Simulation summary

1. Nb5Ru in Cmmm: GGA-PBEsol electronic density of states near the Fermi level (within about 0.2 eV) 0.744 states/eV per atom
2. Ni2In3 in P-3m1, +1.2% uniaxial strain along [0001]: r²SCAN electronic density of states near the Fermi level (within about 0.2 eV) 0.310 states/eV per atom, stress along the uniaxial loading direction (positive for tension) 2.098 GPa
3. HfZr4Zn in P4/mmm: LAK electronic density of states near the Fermi level (within about 0.2 eV) 1.159 states/eV per atom
4. Hf4CrN5 in R-3m: BEEF-vdW electronic density of states near the Fermi level (within about 0.2 eV) 0.304 states/eV per atom, spin polarization P close to the Fermi level -22.41 %, largest local magnetic moment (spin contribution) 2.056 μB
5. MoPt2 in Immm, +2% biaxial strain in the (010) plane, other dimensions held: LDA electronic density of states near the Fermi level (within about 0.2 eV) 0.647 states/eV per atom, average electron speed at the Fermi level 5.017 10⁵ m/s
6. TaW4Ru4 in I4/mmm: GGA-PBEsol electronic density of states near the Fermi level (within about 0.2 eV) 1.014 states/eV per atom, G_VRH 96.00 GPa, polycrystalline Young's modulus (Hill) 259.9 GPa, c11 379.6 GPa, c12 254.9 GPa, c13 241.9 GPa
7. B11 TiAu, +2% biaxial (001) strain at constant perpendicular cell length: rSCAN electronic density of states near the Fermi level (within about 0.2 eV) 0.532 states/eV per atom, average electron speed at the Fermi level 3.983 10⁵ m/s, strain energy Es 13.29 meV/atom, mean in-plane normal stress in the tension-positive convention 6.199 GPa
8. CaYSe2 in P4/mmm: HSE electronic density of states near the Fermi level (within about 0.2 eV) 0.232 states/eV per atom, average electron speed at the Fermi level 10.07 10⁵ m/s
9. Ag2PdSn in P21/m, under +4.5% shear between [010] and [100]: WC electronic density of states near the Fermi level (within about 0.2 eV) 0.366 states/eV per atom
10. Nb3GaN in Cmcm, -1.6% biaxial strain in the (001) plane: r²SCAN electronic density of states near the Fermi level (within about 0.2 eV) 0.476 states/eV per atom, strain energy Es 9.319 meV/atom, mean in-plane normal stress in the tension-positive convention -6.572 GPa
11. tetragonal YC2 in I4/mmm, +1.8% shear strain between [100] and [001]: LDA electronic density of states near the Fermi level (within about 0.2 eV) 0.259 states/eV per atom, average electron speed at the Fermi level 9.271 10⁵ m/s
12. Mn4Fe3Ni in P-4m2: HSE electronic density of states near the Fermi level (within about 0.2 eV) 0.315 states/eV per atom, spin polarization P close to the Fermi level -18.56 %, largest local magnetic moment (spin contribution) 4.115 μB
13. Ti5Cu4Al in P4/mmm: BLYP electronic density of states near the Fermi level (within about 0.2 eV) 1.245 states/eV per atom
14. Nb6FeBi2 in P-62m, (11-20)-plane biaxial strain: -3%: HSEsol+SOC electronic density of states near the Fermi level (within about 0.2 eV) 0.554 states/eV per atom
15. Hf2CrNi in P4/mmm, lattice parameters set to Hf2CrPt values: HSE electronic density of states near the Fermi level (within about 0.2 eV) 0.700 states/eV per atom, spin polarization P close to the Fermi level -6.22 %, largest local magnetic moment (spin contribution) 3.494 μB
16. WNi3 in P63/mmc, (11-20)-plane biaxial strain: +3.6%: r²SCAN electronic density of states near the Fermi level (within about 0.2 eV) 0.837 states/eV per atom, strain energy Es 39.42 meV/atom, mean in-plane normal stress in the tension-positive convention 14.93 GPa